First-principles data

Compound  Space group  System  Theory  Remark  Result
the reaction Mo(CO)5* → Mo(CO)4* + CO* on Si-terminated Mo5Si3(110)  -  -  optB88-vdW//rev-vdW-DF2  this method puts whole depositions too far uphill; a ligand is bound by another atom than usual  reaction energy at infinite separation of the adsorbed species -0.67 eV
NbN  No. 225  [111] tensile test under a steady hydrostatic tensile preload of 2 GPa, otherwise free to deform, stress and strain zeroed after preloading  r²SCAN  in r2SCAN the structure is unstable, or nearly so, even before it's strained  separation of the niobium–nitrogen neighbours most extended by the load at 0% applied tensile strain 2.210 Å; separation of the niobium–nitrogen neighbours most extended by the load at 1% applied tensile strain 2.212 Å; separation of the niobium–nitrogen neighbours most extended by the load at 2.5% applied tensile strain 2.215 Å; separation of the niobium–nitrogen neighbours most extended by the load at 5% applied tensile strain 2.221 Å; separation of the niobium–nitrogen neighbours most extended by the load at 7.5% applied tensile strain 2.227 Å; separation of the niobium–nitrogen neighbours most extended by the load at 10% applied tensile strain 2.235 Å
amorphous Ga-Zn oxide (Ga:Zn = 1:1)  -  H atom (neighbours Zn at 1.60 Å (which has 3 O), Zn at 1.67 Å (3 O); nearest O at 2.65 and 2.68 Å) at interstitial H (charge -1; as H on metal; nearest metals Zn at 1.6 Å, Zn at 1.7 Å, Ga at 2.8 Å, Ga at 3.3 Å and Zn at 3.4 Å)  LAK on r²SCAN geometries  such values missed their lab check, which had only other elements; a learned potential made the glass; usually not the lowest form at this charge; includes a lasting rearrangement of the glass  ²H quadrupole coupling constant C_Q 0.061 MHz; EFG tensor asymmetry 0.60
corundum (Al2O3)  -  Zn_{Al}-Ca_{Al} pair, minimum-energy configuration at every charge state  DD-r²SCAN  the supercell may bias an open shell's anisotropy; not checked against measurements  minimum eigenvalue of the elastic dipole tensor P(q = -1), electron chemical potential at the VBM (positive for a defect that expands the host) 18.7 eV; middle principal elastic dipole moment at charge -1, Fermi level at VBM (sign convention: positive expands the crystal) 31.4 eV; largest principal value of the elastic dipole tensor in charge state -1 with the Fermi level at the VBM (positive for lattice expansion) 39.5 eV
halite-structure MgO with 2 Zr plus 4 Li on the Mg sublattice, 16 formula units per cell  -  lowest-energy configuration found, zero stress, space group C2/m, pseudocubic axes with a ≤ b ≤ c  LDA  the same calculation in r2SCAN+rVV10 missed its lab check  a-axis soft-mode frequency 249 cm^-1; soft TO mode frequency for E ∥ b 364 cm^-1; frequency of the soft mode polarized along c 364 cm^-1; soft-mode share of the a-axis lattice permittivity 0.17; fractional soft-mode contribution to ε_ion along b 0.13; fraction of the c-axis ionic permittivity due to the soft mode 0.13
reaction Ir(C2H4)2Cp(g) + 11/8 O2(g) → Ir(s) + 3/4 CpH(g) + 2 C2H4(g) + 5/4 CO2(g) + 1/4 H2O(g)  -  -  r²SCAN+rVV10//rev-vdW-DF2  this method missed its lab check, putting depositions too far uphill  ZPE-uncorrected reaction energy (electronic energies only) -5.56 eV; free energy change of the reaction at 200 °C, 1 bar of each gas -7.02 eV; free energy change of the reaction at 300 °C, 1 bar of each gas -7.31 eV; free energy change of the reaction at 400 °C, 1 bar of each gas -7.59 eV
antiparallel MgBr2/ZrSe2 heterobilayer (MgBr2 on top) sliding from AbC AcB to AbC BaC stacking  -  stacking written from the bottom layer up, anion sites capitalized, lattice mismatch fully accommodated by strain  LDA  not checked against measurements  peak interlayer shear stress (AbC AcB start) 330 MPa
amorphous In-Zn oxide (In:Zn = 1:1)  -  O atom (bonded to 2 In and 1 Zn; 3.36 Å from the defect) at interstitial H (charge -1; as H on metal; nearest metals Zn at 1.6 Å, In at 2.0 Å, Zn at 2.4 Å, Zn at 2.7 Å and Zn at 3.1 Å)  r²SCAN  such values missed their lab check; a learned potential made the glass; usually not the lowest form at this charge; includes a lasting rearrangement of the glass  ¹⁷O quadrupole coupling constant (C_Q) 5.39 MHz; EFG tensor asymmetry 0.38
gas-phase ion-pair formation e⁻ + HfMe(NMe2)2 → HfMe(NMe2)⁻ + NMe2⁺ (rearranged) + e⁻  -  -  PBE0-D3(BJ)//ωB97X-D3(BJ)  not checked against measurements  thermodynamic threshold (T = 0 K) 9.52 eV
the reaction Ru(cymene)(tmm)* → Ru(cyclo[C(C(CH3)2)CHCHC(CH3)CHCH])(tmm)* + H* on Ru(0001) precovered with 3.8 NH per nm²  -  1.59 nm² cell, cymene: p-cymene, tmm: trimethylenemethane  rev-vdW-DF2  this method missed its lab check on clean surfaces' barriers; any barrier to entering the layer is left out  transition-state energy relative to the gas-phase reactant -0.60 eV
clean AlN(11-20)  -  neutral Mg atom on Al's site, 1.07 nm² cell  RPBE//r²SCAN+rVV10  r2SCAN+rVV10 missed its lab check; a state is metallic, and so sensitive to the k-mesh  ΔE_seg from layer 5 to layer 3 (negative = favourable) -0.15 eV
Al2O3 film on (0001)-oriented 4H-SiC  -  O atom (bonded to 3 Al at 1.77 to 1.86 Å; 3.1 Å from the defect's centre; 3.0 Å into the amorphous Al2O3 from the interface at the Si face (0001) of 4H-SiC) at an O vacancy (charge +2; 2.9 Å into the amorphous Al2O3 from the interface at the Si face (0001) of 4H-SiC) in a stack  HSE06  one small model of the interface; includes a wider rearrangement of the stack; atoms move off their sites  ground-state IAO charge of O -0.88 e